Simulation summary

We ran r2SCAN+rVV10 on cristobalite-like germanium diselenide (space group I-42d, tetragonal) (at T = 600 K) and found that its lattice contribution to the thermal conductivity is 1.7 W/m·K, its isotopically pure lattice thermal conductivity is 1.7 W/m·K, its lattice thermal conductivity at a crystallite size of 100 nm is 1.4 W/m·K, its lattice contribution to the thermal diffusivity is 1.1 mm²/s, its volumetric specific heat at constant volume is 1.51 MJ/(m³ K) and its heat-capacity-weighted anharmonic linewidth-to-frequency ratio in percent is 2.2.
When Ho2SiO4Se (space group Pbcm, orthorhombic) (at T = 600 K) is calculated with r2SCAN, the κ_lat (a axis) is 1.4 W/m·K, the b-axis lattice thermal conductivity is 2.2 W/m·K and the lattice thermal conductivity along the c axis is 1.3 W/m·K.
When BaAs2O6 (space group P-31m, trigonal) (at T = 300 K) is calculated with r2SCAN, the κ_lat (a axis) is 14 W/m·K, the b-axis lattice thermal conductivity is 14 W/m·K and the lattice thermal conductivity along the c axis is 5.3 W/m·K.
When Zn5In2S8 (space group I-4m2, tetragonal) (at T = 300 K) is calculated with r2SCAN, the lattice contribution to the thermal conductivity is 9.9 W/m·K, the isotopically pure lattice thermal conductivity is 10 W/m·K, the lattice thermal conductivity at a crystallite size of 100 nm is 4.1 W/m·K, the lattice contribution to the thermal diffusivity is 5.7 mm²/s, the volumetric specific heat at constant volume is 1.74 MJ/(m³ K) and the heat-capacity-weighted anharmonic linewidth-to-frequency ratio in percent is 1.6.
When Au3ScO6 (space group P-1, triclinic) (at T = 600 K) is calculated with r2SCAN, the κ_lat (a axis) is 3.7 W/m·K, the b-axis lattice thermal conductivity is 5.4 W/m·K and the lattice thermal conductivity along the c axis is 4.6 W/m·K.
When perovskite holmium manganite (at T = 600 K) is calculated with r2SCAN+U, the lattice contribution to the thermal conductivity is 2.9 W/m·K, the isotopically pure lattice thermal conductivity is 2.9 W/m·K, the lattice thermal conductivity at a crystallite size of 100 nm is 2.5 W/m·K, the lattice contribution to the thermal diffusivity is 0.83 mm²/s, the volumetric specific heat at constant volume is 3.46 MJ/(m³ K) and the heat-capacity-weighted anharmonic linewidth-to-frequency ratio in percent is 4.3.
We ran r2SCAN+U on MgVSi2O6 (space group C2/c, monoclinic) (at T = 600 K) and found that its κ_lat (a axis) is 4.2 W/m·K, its b-axis lattice thermal conductivity is 3.8 W/m·K and its lattice thermal conductivity along the c axis is 6.4 W/m·K.
When keutschite (AgCu2AsS4) (at T = 300 K) is calculated with r2SCAN, the κ_lat (a axis) is 1.3 W/m·K, the b-axis lattice thermal conductivity is 1.3 W/m·K and the lattice thermal conductivity along the c axis is 0.99 W/m·K.
When La3In5S12 (space group Ia-3d) (at 600 K) is calculated with r2SCAN+rVV10, the lattice contribution to the thermal conductivity is 1.5 W/m·K, the isotopically pure lattice thermal conductivity is 1.5 W/m·K, the lattice thermal conductivity at a crystallite size of 100 nm is 1.1 W/m·K, the lattice contribution to the thermal diffusivity is 0.92 mm²/s, the volumetric specific heat at constant volume is 1.63 MJ/(m³ K) and the heat-capacity-weighted anharmonic linewidth-to-frequency ratio in percent is 4.5.
When YMoN3 (space group Ama2, orthorhombic) (at T = 300 K) is calculated with r2SCAN, the lattice contribution to the thermal conductivity is 5.5 W/m·K, the isotopically pure lattice thermal conductivity is 5.5 W/m·K, the lattice thermal conductivity at a crystallite size of 100 nm is 3.5 W/m·K, the lattice contribution to the thermal diffusivity is 2.6 mm²/s, the volumetric specific heat at constant volume is 2.10 MJ/(m³ K) and the heat-capacity-weighted anharmonic linewidth-to-frequency ratio in percent is 2.4.
We ran r2SCAN on Hf2O(PO4)2 (space group Cmce) (at 300 K) and found that its lattice contribution to the thermal conductivity is 5.8 W/m·K, its isotopically pure lattice thermal conductivity is 5.8 W/m·K, its lattice thermal conductivity at a crystallite size of 100 nm is 3.8 W/m·K, its lattice contribution to the thermal diffusivity is 2.8 mm²/s, its volumetric specific heat at constant volume is 2.11 MJ/(m³ K) and its heat-capacity-weighted anharmonic linewidth-to-frequency ratio in percent is 1.7.
We ran r2SCAN+rVV10 on Cs2Au2SnS4 (space group Fddd, orthorhombic) (at T = 300 K) and found that its lattice contribution to the thermal conductivity is 0.71 W/m·K, its isotopically pure lattice thermal conductivity is 0.72 W/m·K, its lattice thermal conductivity at a crystallite size of 100 nm is 0.59 W/m·K, its lattice contribution to the thermal diffusivity is 0.54 mm²/s, its volumetric specific heat at constant volume is 1.31 MJ/(m³ K) and its heat-capacity-weighted anharmonic linewidth-to-frequency ratio in percent is 2.6.
When Mg2GaPN4 (space group Pmn21) (at 600 K) is calculated with r2SCAN, the lattice contribution to the thermal conductivity is 18 W/m·K, the isotopically pure lattice thermal conductivity is 19 W/m·K, the lattice thermal conductivity at a crystallite size of 100 nm is 9.9 W/m·K, the lattice contribution to the thermal diffusivity is 5.6 mm²/s, the volumetric specific heat at constant volume is 3.30 MJ/(m³ K) and the heat-capacity-weighted anharmonic linewidth-to-frequency ratio in percent is 1.3.
When SrAl4Sb2O12 (space group I4/m) (at 600 K) is calculated with r2SCAN, the κ_lat (a axis) is 2.8 W/m·K, the b-axis lattice thermal conductivity is 2.8 W/m·K and the lattice thermal conductivity along the c axis is 3.7 W/m·K.
When Ba3Te2S (space group P-3m1, trigonal) (at T = 300 K) is calculated with r2SCAN+rVV10, the κ_lat (a axis) is 3.1 W/m·K, the b-axis lattice thermal conductivity is 3.1 W/m·K and the lattice thermal conductivity along the c axis is 3.8 W/m·K.
When IO2F (space group P212121) (at 300 K) is calculated with r2SCAN+rVV10, the lattice contribution to the thermal conductivity is 2.0 W/m·K, the isotopically pure lattice thermal conductivity is 2.0 W/m·K, the lattice thermal conductivity at a crystallite size of 100 nm is 1.7 W/m·K, the lattice contribution to the thermal diffusivity is 0.85 mm²/s, the volumetric specific heat at constant volume is 2.32 MJ/(m³ K) and the heat-capacity-weighted anharmonic linewidth-to-frequency ratio in percent is 2.3.
When BaNd2CoS5 (space group I4/mcm) (at 300 K) is calculated with r2SCAN, the lattice contribution to the thermal conductivity is 1.6 W/m·K, the isotopically pure lattice thermal conductivity is 1.6 W/m·K, the lattice thermal conductivity at a crystallite size of 100 nm is 1.2 W/m·K, the lattice contribution to the thermal diffusivity is 0.93 mm²/s, the volumetric specific heat at constant volume is 1.66 MJ/(m³ K) and the heat-capacity-weighted anharmonic linewidth-to-frequency ratio in percent is 3.1.
We ran r2SCAN on BaMnSi2S6 (space group C2/c) (at 600 K) and found that its lattice contribution to the thermal conductivity is 0.84 W/m·K, its isotopically pure lattice thermal conductivity is 0.84 W/m·K, its lattice thermal conductivity at a crystallite size of 100 nm is 0.76 W/m·K, its lattice contribution to the thermal diffusivity is 0.48 mm²/s, its volumetric specific heat at constant volume is 1.76 MJ/(m³ K) and its heat-capacity-weighted anharmonic linewidth-to-frequency ratio in percent is 6.8.
When digallium pentatelluride (space group C2/m, monoclinic) (at T = 600 K) is calculated with r2SCAN+rVV10, the lattice contribution to the thermal conductivity is 1.3 W/m·K, the isotopically pure lattice thermal conductivity is 1.3 W/m·K, the lattice thermal conductivity at a crystallite size of 100 nm is 1.1 W/m·K, the lattice contribution to the thermal diffusivity is 1.0 mm²/s, the volumetric specific heat at constant volume is 1.28 MJ/(m³ K) and the heat-capacity-weighted anharmonic linewidth-to-frequency ratio in percent is 4.7.
In experiments on ZrO2 (P42/nmc), the thermal conductivity is 2.5 W/(m K) (tetragonal, ceramic, 293 K, Y2O3-stabilised (Y-TZP)). We ran r2SCAN on t-zirconia (at T = 300 K) and found that its κ_lat (a axis) is 6.1 W/m·K, its b-axis lattice thermal conductivity is 6.1 W/m·K and its lattice thermal conductivity along the c axis is 4.4 W/m·K.
When nickel molybdate (space group Cmcm, orthorhombic) (at T = 600 K) is calculated with r2SCAN+U, the lattice contribution to the thermal conductivity is 4.7 W/m·K, the isotopically pure lattice thermal conductivity is 4.7 W/m·K, the lattice thermal conductivity at a crystallite size of 100 nm is 3.6 W/m·K, the lattice contribution to the thermal diffusivity is 1.6 mm²/s, the volumetric specific heat at constant volume is 2.97 MJ/(m³ K) and the heat-capacity-weighted anharmonic linewidth-to-frequency ratio in percent is 3.6.
We ran r2SCAN on Y4TiSi2O9F6 (space group Cmcm) (at 300 K) and found that its lattice contribution to the thermal conductivity is 4.4 W/m·K, its isotopically pure lattice thermal conductivity is 4.4 W/m·K, its lattice thermal conductivity at a crystallite size of 100 nm is 3.2 W/m·K, its lattice contribution to the thermal diffusivity is 1.8 mm²/s, its volumetric specific heat at constant volume is 2.46 MJ/(m³ K) and its heat-capacity-weighted anharmonic linewidth-to-frequency ratio in percent is 1.9.
When diindium pentatelluride (space group I4/m, tetragonal) (at T = 600 K) is calculated with r2SCAN+rVV10, the lattice contribution to the thermal conductivity is 1.2 W/m·K, the isotopically pure lattice thermal conductivity is 1.2 W/m·K, the lattice thermal conductivity at a crystallite size of 100 nm is 0.87 W/m·K, the lattice contribution to the thermal diffusivity is 0.99 mm²/s, the volumetric specific heat at constant volume is 1.19 MJ/(m³ K) and the heat-capacity-weighted anharmonic linewidth-to-frequency ratio in percent is 4.3.
When NiSnO3 (space group R-3) (at 300 K) is calculated with r2SCAN+U, the κ_lat (a axis) is 14 W/m·K, the b-axis lattice thermal conductivity is 14 W/m·K and the lattice thermal conductivity along the c axis is 15 W/m·K.
When CuCrHfS4 (space group Imma) (at 300 K) is calculated with r2SCAN, the lattice contribution to the thermal conductivity is 6.8 W/m·K, the isotopically pure lattice thermal conductivity is 6.8 W/m·K, the lattice thermal conductivity at a crystallite size of 100 nm is 3.2 W/m·K, the lattice contribution to the thermal diffusivity is 3.4 mm²/s, the volumetric specific heat at constant volume is 2.00 MJ/(m³ K) and the heat-capacity-weighted anharmonic linewidth-to-frequency ratio in percent is 1.8.
When SrNb8O14 (space group Pbam, orthorhombic) (at T = 600 K) is calculated with r2SCAN, the κ_lat (a axis) is 1.6 W/m·K, the b-axis lattice thermal conductivity is 1.7 W/m·K and the lattice thermal conductivity along the c axis is 2.7 W/m·K.
When ordered AlAs0.5P0.5 (space group P-4m2, tetragonal) (at T = 600 K) is calculated with r2SCAN, the lattice contribution to the thermal conductivity is 27 W/m·K, the isotopically pure lattice thermal conductivity is 27 W/m·K, the lattice thermal conductivity at a crystallite size of 100 nm is 12 W/m·K, the lattice contribution to the thermal diffusivity is 15 mm²/s, the volumetric specific heat at constant volume is 1.83 MJ/(m³ K) and the heat-capacity-weighted anharmonic linewidth-to-frequency ratio in percent is 0.86.
When copper magnesium tin sulfide (space group I-42m, tetragonal) (at T = 300 K) is calculated with r2SCAN, the κ_lat (a axis) is 6.0 W/m·K, the b-axis lattice thermal conductivity is 6.0 W/m·K and the lattice thermal conductivity along the c axis is 5.4 W/m·K.
In experiments on Ti3O (phase not stated), the thermal conductivity is 2.92 W/(m K) (300 to 1100 K). We ran r2SCAN on Ti3O (space group P312) (at 300 K) (remark: metallic, and in good metals electrons carry most of the heat; the lattice part leaves out scattering by electrons, so may be too high) and found that its κ_lat (a axis) is 14 W/m·K, its b-axis lattice thermal conductivity is 14 W/m·K and its lattice thermal conductivity along the c axis is 17 W/m·K.
When beta-dicalcium silicate (at T = 300 K) is calculated with r2SCAN, the lattice contribution to the thermal conductivity is 2.9 W/m·K, the isotopically pure lattice thermal conductivity is 2.9 W/m·K, the lattice thermal conductivity at a crystallite size of 100 nm is 2.5 W/m·K, the lattice contribution to the thermal diffusivity is 1.2 mm²/s, the volumetric specific heat at constant volume is 2.46 MJ/(m³ K) and the heat-capacity-weighted anharmonic linewidth-to-frequency ratio in percent is 2.7.
We ran r2SCAN+rVV10 on BaAu2SnS4 (space group I222, orthorhombic) (at T = 600 K) and found that its κ_lat (a axis) is 0.86 W/m·K, its b-axis lattice thermal conductivity is 0.36 W/m·K and its lattice thermal conductivity along the c axis is 0.63 W/m·K.
We ran r2SCAN on SrGe3S4 (space group Pm, monoclinic) (at T = 600 K) and found that its lattice contribution to the thermal conductivity is 1.0 W/m·K, its isotopically pure lattice thermal conductivity is 1.0 W/m·K, its lattice thermal conductivity at a crystallite size of 100 nm is 0.92 W/m·K, its lattice contribution to the thermal diffusivity is 0.55 mm²/s, its volumetric specific heat at constant volume is 1.82 MJ/(m³ K) and its heat-capacity-weighted anharmonic linewidth-to-frequency ratio in percent is 6.8.